Computed values

We ran rVV10 on a neutral Si-on-Co antisite in FeCoHfSi2 (I-4m2) (25-atom cell, from the pure elements) (remark: doubtful: it includes the strain energy of another functional's geometry) and found that its E_f is 2.09 eV.
We ran DFT-PBEsol on the neutral Mg_Cu defect in hexagonal Cu2 In1 Mg1 (P6₃/mmc, #194) (32-atom cell, from the pure elements) and found that its E_f is 0.44 eV.
We ran DFT-r2SCAN on a neutral B interstitial in Pt2Ni6Ge3Si5 (Pm) (32-atom cell, from the pure elements) and found that its E_f is 1.82 eV.
When the neutral V_In defect in tetragonal In2 Mg1 Zr9 (P4/mmm, #123) (24-atom cell, from the pure elements) is calculated with SOGGA11 (remark: doubtful: it includes the strain energy of another functional's geometry), the E_f is 3.22 eV.
When the neutral Inᵢ defect in trigonal As3 Ga1 In5 Sb3 (P3m1, #156) (36-atom cell, from the pure elements) is calculated with optPBE-vdW (remark: doubtful: it includes the strain energy of another functional's geometry), the E_f is 1.98 eV.
We ran DFT-PBEsol on the neutral V_Sb defect (next to 4 Al) in orthorhombic ordered Ga₀.₂Al₀.₈P₀.₄Sb₀.₆ (Imm2, #44) (30-atom cell, from the pure elements) and found that its E_f is 3.15 eV.
When the neutral Sn_Ge defect (site 1 of 2) in orthorhombic ordered Sn₀.₂₅Si₀.₂₅Ge₀.₅ (C222, #21) (24-atom cell, from the pure elements) is calculated with DFT (LDA), the E_f is 0.28 eV.
When the neutral V_S defect (site 4 of 6) in trigonal ordered SnS₁.₅Te₀.₅ (P3m1, #156) (48-atom cell, from the pure elements) is calculated with rVV10, the E_f is 1.46 eV.
When the neutral V_As defect in orthorhombic Al2 As2 Ga1 Sb1 (Imm2, #44) (30-atom cell, from the pure elements) is calculated with MS-B86bl (remark: doubtful: it includes the strain energy of another functional's geometry), the E_f is 3.82 eV.
We ran N12 on the neutral V_Ge defect (10-fold site) in rhombohedral Ge4 Ni2 Pd1 (R3̄m, #166) (28-atom cell, from the pure elements) (remark: doubtful: it includes the strain energy of another functional's geometry) and found that its E_f is 1.54 eV.
We ran SevenNet-l3i5 (machine-learned potential) on a neutral Sn vacancy in Sr3PdSn3Bi2 (P31m) (27-atom cell, from the pure elements) and found that its E_f is 0.68 eV.
When a neutral Cu-on-Al antisite (8-fold site) in Co3CuAl4 (P4/mmm) (32-atom cell, from the pure elements) is calculated with DFT (LDA) (remark: doubtful: it includes the strain energy of another functional's geometry), the E_f is 1.78 eV.
We ran r²SCAN+D3(BJ) on the neutral V_Pt defect (site 2 of 4) in trigonal Hf1 Pt4 Se9 Te1 (P3m1, #156) (45-atom cell, from the pure elements) and found that its E_f is 3.37 eV.
We ran PET-MAD-S 1.6 (machine-learned potential) on a neutral Ti-on-Te antisite in TiSbTe (C2/m) (30-atom cell, from the pure elements) and found that its E_f is 2.71 eV.
When the neutral V_La defect (12-fold site) in monoclinic Ga2 La2 Ni3 (P2₁/m, #11) (28-atom cell, from the pure elements) is calculated with DFT-PBEsol, the E_f is 2.95 eV.
We ran SG4 on the neutral Se_Sb defect (site 2 of 2) in monoclinic Ge3 Sb2 Se2 Te4 (Cm, #8) (33-atom cell, from the pure elements) (remark: doubtful: it includes the strain energy of another functional's geometry) and found that its E_f is 0.99 eV.
When the neutral Cuᵢ defect in triclinic ordered CdS₀.₄Se₀.₄Te₀.₂ (P1, #1) (30-atom cell, from the pure elements) is calculated with DFT-r2SCAN, the E_f is 1.96 eV.
We ran PET-OMat-S (machine-learned potential) on the neutral V_Mg defect in monoclinic Bi1 Mg2 Na3 O6 (C2/m, #12) (36-atom cell, from the pure elements) and found that its E_f is 8.37 eV.
When the neutral Ga_In defect in orthorhombic ordered In₀.₂₅Ga₀.₇₅N (Pmm2, #25) (32-atom cell, from the pure elements) is calculated with DFT-HSE06 (remark: doubtful: it includes the strain energy of another functional's geometry), the E_f is -1.34 eV.
We ran DFT-PBEsol on a neutral Ga vacancy (site 2 of 2) in InGaP2 (Cm) (32-atom cell, from the pure elements) and found that its E_f is 4.28 eV.
When the neutral V_In defect in tetragonal Al1 In2 Sc5 (I4/mmm, #139) (32-atom cell, from the pure elements) is calculated with SevenNet-l3i5 (machine-learned potential), the E_f is 1.48 eV.
We ran DFT-PBEsol on the neutral Oᵢ defect in scheelite-type barium tungstate (24-atom cell, from the pure elements) and found that its E_f is 1.03 eV.
We ran DFT-HSE06 on the neutral Cᵢ defect in trigonal Ge1 Mn1 Sc1 (P31m, #157) (27-atom cell, from the pure elements) (remark: doubtful: it includes the strain energy of another functional's geometry) and found that its E_f is 1.01 eV.
When the neutral V_Mg defect in trigonal Mg1 Pb2 Se3 (P3̄m1, #164) (48-atom cell, from the pure elements) is calculated with DFT-PBEsol, the E_f is 3.27 eV.
When the neutral V_S defect in tetragonal ordered CdS₀.₈Se₀.₂ (I4̄, #82) (30-atom cell, from the pure elements) is calculated with DFT-r2SCAN, the E_f is 3.06 eV.
When the neutral Sb_As defect (site 2 of 3) in orthorhombic Al6 As5 Sb1 (Pmm2, #25) (72-atom cell, from the pure elements) is calculated with PET-OMat-S (machine-learned potential), the E_f is 0.84 eV.
We ran DFT-HSE06 on the neutral Fe_Al defect (next to 10 Fe) in monoclinic ordered Fe₅Ga₀.₅Al₂.₅ (C2, #5) (32-atom cell, from the pure elements) (remark: doubtful: it includes the strain energy of another functional's geometry) and found that its E_f is -0.57 eV.
When the neutral Pdᵢ defect in triclinic Au10 Ca1 Pd2 (P1̄, #2) (26-atom cell, from the pure elements) is calculated with SevenNet-0 (machine-learned potential), the E_f is 0.64 eV.
When the neutral Cᵢ defect in tetragonal Bi1 Zr1 (P4/nmm, #129) (32-atom cell, Zr-rich) is calculated with AM05 (remark: doubtful: it includes the strain energy of another functional's geometry), the E_f is 0.99 eV.
When the neutral Vac_V defect (site 1 of 2) in trigonal C3 Ta4 V2 (P3m1, #156) (36-atom cell, from the pure elements) is calculated with SevenNet-0 (machine-learned potential), the E_f is 3.36 eV.
We ran DFT-r2SCAN on a neutral In vacancy (site 4 of 5) in In5GaP3As3 (Pm) (24-atom cell, from the pure elements) (remark: doubtful) and found that its E_f is 4.32 eV.
We ran BEEF-vdW on the neutral V_In defect in tetragonal Cu1 In2 Pd9 (P4/mmm, #123) (24-atom cell, from the pure elements) (remark: doubtful: it includes the strain energy of another functional's geometry) and found that its E_f is 2.57 eV.